When Ti3WC4 (space group R-3m) is calculated with r2SCAN meta-GGA, the Ti 3d partial density of states at the Fermi level per eV per Ti atom is 0.27, the W 5d partial density of states at the Fermi level per eV per W atom is 0.43 and the C 2p partial density of states at the Fermi level per eV per C atom is 0.13. We ran r2SCAN meta-GGA on Zn5PdCa2 (space group Cmcm) and found that its Ca 3d partial density of states at the Fermi level per eV per Ca atom is 0.50, its Pd 4d partial density of states at the Fermi level per eV per Pd atom is 0.13 and its Zn 3d partial density of states at the Fermi level per eV per Zn atom is 0.007.